{"formula": "(111)-oriented silicon in which every top surface atom carries one F atom", "case": "etch step (*Si)3SiF + NH3(g) → (*Si)3Si(NH2) + HF(g) (NH3 replacing F), 1.15 nm² cell", "xc": "RPBE//r²SCAN+rVV10", "remark": "not checked against measurements", "adsorption energy before reaction (negative if bound) [eV]": 0.24, "reaction energy (from the separated reactants to the separated products) [eV]": 0.62, "reaction energy (from the separated reactants to the adsorbed products, before desorption) [eV]": 0.74, "desorption energy of the gaseous product [eV]": -0.12}
{"formula": "Ge(110), with one H on each top Ge atom", "case": "etch step (*Ge)(*GeH)2GeH + HBr(g) → (*Ge)(*GeH)GeHBr + *GeH2 (HBr breaking the Ge-Ge chain bond), 1.36 nm² cell", "xc": "HSE06-D3(BJ)//r²SCAN+rVV10", "remark": "not checked against measurements", "adsorption energy before reaction (negative if bound) [eV]": -0.21, "reaction energy (from the separated reactants to the product) [eV]": 0.19}
{"formula": "H-covered silicon (001) surface with 2×1 periodicity, apart from the reaction site, containing one subsurface Ge atom just under the reaction site", "case": "reaction SiH2Cl2(g) → SiH2Cl* + Cl* (dissociative adsorption) at the two atoms of one dimer (bare Si and bare Si), 2.36 nm² cell", "xc": "r²SCAN+rVV10", "remark": "not checked against measurements", "adsorption energy before reaction (negative if bound) [eV]": -0.39, "reaction energy (from the separated reactants to the product) [eV]": -2.40}
{"formula": "amorphous HfO2 with 6.7 F per nm²", "case": "ligand transfer F* + BCl3 → Cl* + BFCl2, which hands Cl to a top Hf atom (originally bonded to 5 F and 1 O), 1.19 nm² cell", "xc": "ωB97M-V//r²SCAN+rVV10", "remark": "not checked against measurements; one patch of a glass that a learned potential made; the surface is metastable, as it has a lower form", "adsorption energy before reaction (negative if bound) [eV]": -1.36, "reaction energy (from the separated reactants to the separated products) [eV]": -0.39, "reaction energy (from the separated reactants to the adsorbed products, before desorption) [eV]": -0.78, "desorption energy of the gaseous product [eV]": 0.39}
{"formula": "clean GaN(10-10)", "case": "reaction Ga(CH3)3(g) → Ga(CH3)2* + CH3* (dissociative adsorption; Ga(CH3)2 goes to the N atom and CH3 to the Ga atom) at two top atoms that surface each other across a trough (bare Ga and bare N), 1.32 nm² cell", "xc": "ωB97M-V//r²SCAN+rVV10", "remark": "not checked against measurements", "adsorption energy before reaction (negative if bound) [eV]": -1.75, "reaction energy (from the separated reactants to the product) [eV]": -2.06}
{"formula": "silanol-terminated SiO2(101) in the α-cristobalite structure, α_OH = 4.9 OH/nm² (single silanols only)", "case": "reaction O-H* + Sn(tBu)(NMe2)3 → O-Sn(tBu)(NMe2)2* + HNMe2 (first ligand exchange), 1.63 nm² cell", "xc": "HSE06-D3(BJ)//r²SCAN+rVV10", "remark": "not checked against measurements", "adsorption energy before reaction (negative if bound) [eV]": -1.40, "reaction energy (from the separated reactants to the separated products) [eV]": -1.60, "reaction energy (from the separated reactants to the separated products, at the best site found) [eV]": -1.75, "reaction energy (from the separated reactants to the adsorbed products, before desorption) [eV]": -1.86, "desorption energy of the gaseous product [eV]": 0.27}
{"formula": "(10-10) surface of AlN with one NH2 group on each outermost aluminum atom and one hydrogen atom on each outermost nitrogen atom", "case": "reaction N-AlMeCl* + NH2 → N-AlCl(CH2)* + NH3 (hydrogen abstraction by a radical; following N-H* + AlMe2Cl → N-AlMeCl* + CH4; the grafted Al is bonded to one N and one NH2 of the surface), 0.93 nm² cell", "xc": "rev-vdW-DF2//r²SCAN+rVV10", "remark": "not checked against measurements; no other adsorption site was searched", "adsorption energy before reaction (negative if bound) [eV]": -0.25}
{"formula": "β-Si3N4(0001) with 6.0 NH2 and 6.0 NH per nm²", "case": "etch step (*N)2TiF2 + HF(g) → (*N)TiF3 + *NH (HF breaking the Ti-N back bond; once the site has reacted with 1 HF; Ti in place of the reacting Si atom; the site also has a dative bond to *NH2), 1.50 nm² cell", "xc": "r²SCAN+rVV10", "remark": "not checked against measurements; a lower adsorbed state, with the proton already passed, may exist", "adsorption energy before reaction (negative if bound) [eV]": -0.73}
{"formula": "clean Si(001)-2×1 with a single P atom at the nearest non-bonded equivalent surface site", "case": "reaction GeH4(g) → GeH3* + H* (dissociative adsorption) at the two atoms of one dimer (bare Si and bare Si), 2.36 nm² cell", "xc": "rev-vdW-DF2//r²SCAN+rVV10", "remark": "not checked against measurements", "adsorption energy before reaction (negative if bound) [eV]": -0.36, "reaction energy (from the separated reactants to the product) [eV]": -2.22}
{"formula": "β-phase Ga2O3(010) surface after hydroxylation, with areal densities of 5.8 nm⁻² for terminal OH and 5.8 nm⁻² for bridging OH", "case": "reaction O-H* + Hf(NEtMe)4 → O-Hf(NEtMe)3* + HNEtMe (first ligand exchange), 1.37 nm² cell", "xc": "HSE06-D3(BJ)//r²SCAN+rVV10", "remark": "not checked against measurements", "adsorption energy before reaction (negative if bound) [eV]": -1.65, "reaction energy (from the separated reactants to the separated products) [eV]": -1.62, "reaction energy (from the separated reactants to the separated products, at the best site found) [eV]": -2.24, "reaction energy (from the separated reactants to the adsorbed products, before desorption) [eV]": -2.34, "desorption energy of the gaseous product [eV]": 0.71}
{"formula": "hydroxylated α-Al2O3(0001), with 15.3 bridging OH per nm²", "case": "reaction O-H* + SiH2Cl2 → O-SiH2Cl* + HCl (first ligand exchange), 1.37 nm² cell", "xc": "ωB97M-V//r²SCAN+rVV10", "remark": "not checked against measurements", "adsorption energy before reaction (negative if bound) [eV]": -0.55, "reaction energy (from the separated reactants to the separated products) [eV]": 0.06, "reaction energy (from the separated reactants to the separated products, at the best site found) [eV]": -0.48, "reaction energy (from the separated reactants to the adsorbed products, before desorption) [eV]": -0.26, "desorption energy of the gaseous product [eV]": 0.32}